Calculated properties

Crystal & Space group & Method & Heat of formation [eV/atom] \\
\hline
Sr2BiBr2 & I4/mmm & PBEsol & -1.45 \\
TiWRu4Al2 & P4/mmm & optB88-vdW & -0.65 \\